crystal & system & functional & remark & result \\
\hline
pair of neutral Cl and Ni atoms in vacuum & lowest electronic state found, unrestricted calculation & scalar-relativistic r2SCAN & - & net unpaired electron count at an internuclear distance of 1.8 Å 1 \\
pair of neutral Ni and Pt atoms in vacuum & lowest electronic state found, unrestricted calculation & scalar-relativistic Hartree-Fock & unlike r2SCAN's & net unpaired electron count at an internuclear distance of 0.6 Å 2; net unpaired electron count at an internuclear distance of 0.7 Å 2; net unpaired electron count at an internuclear distance of 0.8 Å 2; net unpaired electron count at an internuclear distance of 0.9 Å 2; net unpaired electron count at an internuclear distance of 1 Å 2; net unpaired electron count at an internuclear distance of 1.4 Å 4 \\
pair of neutral Li and K atoms in vacuum & lowest electronic state found, unrestricted calculation & scalar-relativistic r2SCAN & - & net unpaired electron count at an internuclear distance of 2 Å 0.00; net unpaired electron count at an internuclear distance of 2.2 Å 0.00; net unpaired electron count at an internuclear distance of 2.4 Å 0.00; net unpaired electron count at an internuclear distance of 2.6 Å 0.00; net unpaired electron count at an internuclear distance of 2.8 Å 0.00 \\
pair of neutral S and Cu atoms in vacuum & lowest electronic state found, unrestricted calculation & scalar-relativistic r2SCAN & - & net unpaired electron count at an internuclear distance of 1.1 Å 1; net unpaired electron count at an internuclear distance of 1.2 Å 1; net unpaired electron count at an internuclear distance of 1.3 Å 1; net unpaired electron count at an internuclear distance of 1.4 Å 1; net unpaired electron count at an internuclear distance of 1.5 Å 1; net unpaired electron count at an internuclear distance of 1.6 Å 1 \\
pair of neutral Rh and Te atoms in vacuum & lowest electronic state found, unrestricted calculation & scalar-relativistic r2SCAN & - & net unpaired electron count at an internuclear distance of 0.35 Å 3; net unpaired electron count at an internuclear distance of 0.4 Å 3; net unpaired electron count at an internuclear distance of 0.45 Å 1; net unpaired electron count at an internuclear distance of 0.6 Å 1; net unpaired electron count at an internuclear distance of 0.8 Å 1; net unpaired electron count at an internuclear distance of 0.9 Å 1 \\
an isolated pair of neutral N and Sc atoms & lowest electronic state found, spin-unrestricted & scalar-relativistic PBE0 & unlike r2SCAN's & net unpaired electron count at an internuclear distance of 0.125 Å 2; net unpaired electron count at an internuclear distance of 0.15 Å 2; net unpaired electron count at an internuclear distance of 0.2 Å 2; net unpaired electron count at an internuclear distance of 0.25 Å 2; net unpaired electron count at an internuclear distance of 0.3 Å 2; net unpaired electron count at an internuclear distance of 0.35 Å 2 \\
pair of neutral V and Sr atoms in vacuum & lowest electronic state found, unrestricted calculation & scalar-relativistic r2SCAN & spin-contaminated, so the true ground state's may differ & net unpaired electron count at an internuclear distance of 2 Å 5; net unpaired electron count at an internuclear distance of 2.2 Å 5; net unpaired electron count at an internuclear distance of 2.4 Å 5; net unpaired electron count at an internuclear distance of 2.6 Å 5 \\
pair of neutral Pd and I atoms in vacuum & lowest electronic state found, unrestricted calculation & scalar-relativistic ωB97M-V & unlike r2SCAN's & net unpaired electron count at an internuclear distance of 0.4 Å 1 \\
pair of neutral Sc and Ti atoms in vacuum & lowest electronic state found, unrestricted calculation & scalar-relativistic Hartree-Fock & unlike r2SCAN's & net unpaired electron count at an internuclear distance of 0.9 Å 3; net unpaired electron count at an internuclear distance of 1.1 Å 5; net unpaired electron count at an internuclear distance of 1.2 Å 5; net unpaired electron count at an internuclear distance of 1.3 Å 5; net unpaired electron count at an internuclear distance of 1.4 Å 5; net unpaired electron count at an internuclear distance of 1.8 Å 5 \\
pair of neutral C and Ca atoms in vacuum & lowest electronic state found, unrestricted calculation & scalar-relativistic CCSD(T) & unlike r2SCAN's & net unpaired electron count at an internuclear distance of 0.15 Å 2; net unpaired electron count at an internuclear distance of 1.8 Å 4 \\
an isolated pair of neutral Ag and Sb atoms & lowest electronic state found, spin-unrestricted & scalar-relativistic r2SCAN & - & net unpaired electron count at an internuclear distance of 1.5 Å 2; net unpaired electron count at an internuclear distance of 1.6 Å 2; net unpaired electron count at an internuclear distance of 1.8 Å 2; net unpaired electron count at an internuclear distance of 2 Å 2; net unpaired electron count at an internuclear distance of 2.2 Å 2; net unpaired electron count at an internuclear distance of 2.4 Å 2 \\
pair of neutral Cu and Pb atoms in vacuum & lowest electronic state found, unrestricted calculation & scalar-relativistic Hartree-Fock & unlike r2SCAN's & net unpaired electron count at an internuclear distance of 1.6 Å 3; net unpaired electron count at an internuclear distance of 1.8 Å 3; net unpaired electron count at an internuclear distance of 2 Å 3; net unpaired electron count at an internuclear distance of 2.2 Å 3 \\
pair of neutral Sc and La atoms in vacuum & lowest electronic state found, unrestricted calculation & scalar-relativistic r2SCAN & - & net unpaired electron count at an internuclear distance of 2.4 Å 4 \\
pair of neutral O and In atoms in vacuum & lowest electronic state found, unrestricted calculation & scalar-relativistic Hartree-Fock & unlike r2SCAN's & net unpaired electron count at an internuclear distance of 0.25 Å 3; net unpaired electron count at an internuclear distance of 0.3 Å 3 \\
pair of neutral In and Re atoms in vacuum & lowest electronic state found, unrestricted calculation & scalar-relativistic MP2 & unlike r2SCAN's & net unpaired electron count at an internuclear distance of 1.1 Å 0.00; net unpaired electron count at an internuclear distance of 1.2 Å 0.00; net unpaired electron count at an internuclear distance of 1.4 Å 0.00 \\
pair of neutral H and Sn atoms in vacuum & lowest electronic state found, unrestricted calculation & scalar-relativistic r2SCAN & - & net unpaired electron count at an internuclear distance of 0.25 Å 3; net unpaired electron count at an internuclear distance of 0.3 Å 3; net unpaired electron count at an internuclear distance of 0.35 Å 3; net unpaired electron count at an internuclear distance of 0.4 Å 3; net unpaired electron count at an internuclear distance of 0.45 Å 3; net unpaired electron count at an internuclear distance of 0.5 Å 3 \\
an isolated pair of neutral Ag and Pb atoms & lowest electronic state found, spin-unrestricted & scalar-relativistic r2SCAN & spin-contaminated, so the true ground state's may differ & net unpaired electron count at an internuclear distance of 0.6 Å 1 \\
pair of neutral Mo and Ag atoms in vacuum & lowest electronic state found, unrestricted calculation & scalar-relativistic MP2 & unlike r2SCAN's & net unpaired electron count at an internuclear distance of 0.7 Å 5; net unpaired electron count at an internuclear distance of 0.9 Å 5; net unpaired electron count at an internuclear distance of 1.2 Å 1; net unpaired electron count at an internuclear distance of 1.3 Å 1; net unpaired electron count at an internuclear distance of 1.4 Å 1 \\
an isolated pair of neutral Ga and As atoms & lowest electronic state found, spin-unrestricted & scalar-relativistic LDA & unlike r2SCAN's & net unpaired electron count at an internuclear distance of 0.5 Å 0.00 \\
pair of neutral Se and Pd atoms in vacuum & lowest electronic state found, unrestricted calculation & scalar-relativistic LDA & the basis may hold a barely bound electron too tightly; unlike r2SCAN's & net unpaired electron count at an internuclear distance of 0.35 Å 2 \\
pair of neutral B and N atoms in vacuum & lowest electronic state found, unrestricted calculation & scalar-relativistic MP2 & less sure, as one determinant describes the pair poorly; unlike r2SCAN's & net unpaired electron count at an internuclear distance of 0.15 Å 2 \\
pair of neutral Pd and In atoms in vacuum & lowest electronic state found, unrestricted calculation & scalar-relativistic r2SCAN & - & net unpaired electron count at an internuclear distance of 0.35 Å 5; net unpaired electron count at an internuclear distance of 0.4 Å 3; net unpaired electron count at an internuclear distance of 0.45 Å 3; net unpaired electron count at an internuclear distance of 0.5 Å 7; net unpaired electron count at an internuclear distance of 0.6 Å 1; net unpaired electron count at an internuclear distance of 0.7 Å 1 \\
pair of neutral Ag and Ta atoms in vacuum & lowest electronic state found, unrestricted calculation & scalar-relativistic CCSD(T) & unlike r2SCAN's & net unpaired electron count at an internuclear distance of 0.7 Å 4 \\
pair of neutral P and Ag atoms in vacuum & lowest electronic state found, unrestricted calculation & scalar-relativistic LDA & unlike r2SCAN's & net unpaired electron count at an internuclear distance of 0.8 Å 0.00 \\
an isolated pair of neutral Na and Co atoms & lowest electronic state found, spin-unrestricted & scalar-relativistic r2SCAN & - & net unpaired electron count at an internuclear distance of 0.15 Å 0.00; net unpaired electron count at an internuclear distance of 0.2 Å 0.00; net unpaired electron count at an internuclear distance of 0.25 Å 0.00; net unpaired electron count at an internuclear distance of 0.35 Å 0.00; net unpaired electron count at an internuclear distance of 0.4 Å 0.00; net unpaired electron count at an internuclear distance of 0.45 Å 0.00 \\
an isolated pair of neutral Pd and Ag atoms & lowest electronic state found, spin-unrestricted & scalar-relativistic Hartree-Fock & unlike r2SCAN's & net unpaired electron count at an internuclear distance of 0.45 Å 7; net unpaired electron count at an internuclear distance of 0.5 Å 7; net unpaired electron count at an internuclear distance of 1.2 Å 3 \\
pair of neutral C and Si atoms in vacuum & lowest electronic state found, unrestricted calculation & scalar-relativistic Hartree-Fock & unlike r2SCAN's & net unpaired electron count at an internuclear distance of 0.15 Å 2; net unpaired electron count at an internuclear distance of 1.3 Å 2 \\
pair of neutral Sb and Hf atoms in vacuum & lowest electronic state found, unrestricted calculation & scalar-relativistic CCSD(T) & unlike r2SCAN's & net unpaired electron count at an internuclear distance of 1.4 Å 1 \\
pair of neutral He and Cs atoms in vacuum & lowest electronic state found, unrestricted calculation & scalar-relativistic r2SCAN & - & net unpaired electron count at an internuclear distance of 0.15 Å 1; net unpaired electron count at an internuclear distance of 0.2 Å 1; net unpaired electron count at an internuclear distance of 0.25 Å 1; net unpaired electron count at an internuclear distance of 0.3 Å 1; net unpaired electron count at an internuclear distance of 0.35 Å 1; net unpaired electron count at an internuclear distance of 0.4 Å 1 \\
pair of neutral K and Zr atoms in vacuum & lowest electronic state found, unrestricted calculation & scalar-relativistic r2SCAN & spin-contaminated, so the true ground state's may differ & net unpaired electron count at an internuclear distance of 0.3 Å 3 \\
an isolated pair of neutral Be and Ca atoms & lowest electronic state found, spin-unrestricted & scalar-relativistic CCSD(T) & less sure, as one determinant describes the pair poorly; unlike r2SCAN's & net unpaired electron count at an internuclear distance of 2.6 Å 0.00 \\
pair of neutral V and Ta atoms in vacuum & lowest electronic state found, unrestricted calculation & scalar-relativistic r2SCAN & - & net unpaired electron count at an internuclear distance of 1.3 Å 0.00; net unpaired electron count at an internuclear distance of 1.4 Å 0.00; net unpaired electron count at an internuclear distance of 1.5 Å 2; net unpaired electron count at an internuclear distance of 1.6 Å 2 \\